Within hybrid DFT (HSE06), the point defect V_Ge in diamond-cubic Ge (at the measured lattice, charge -1, spin 1/2, about Cs symmetry, nucleus: Ge with 3 Ge at 2.49 Å, with the most spin) (remark: probably depends on the cell's size; sensitive to the k-mesh; rough, as it's sensitive to the k-mesh; the isotropic part lacks core polarization) is found to have an isotropic ⁷³Ge hyperfine constant of -181 MHz and a uniaxial part (A∥ − A_iso)/2 of the Ge-73 hyperfine tensor of -13.8 MHz.

The (B_Si–V_Si) defect complex in zinc-blende Si0.5Ge0.5 (F-43m) (an ordered alloy, charge -1, spin 1, about Cs symmetry, nucleus: Ge with 3 Si at 2.42 to 2.43 Å, 3.54 Å from the atom with the most spin, mean of 2 alike) was studied in hybrid DFT (HSE06) (remark: the isotropic part lacks core polarization), where its isotropic ⁷³Ge hyperfine constant equals -102 MHz and its uniaxial part (A∥ − A_iso)/2 of the Ge-73 hyperfine tensor equals -7.27 MHz.